We ran DFT-HSE06 on GaGeV8S16 [P-4m2] and found that its theoretical electronic band gap is 0.9 eV.
When C₉H₁₂BNO₄ [P2₁] is calculated with DFT-HSE06, the theoretical electronic band gap is 4.8 eV.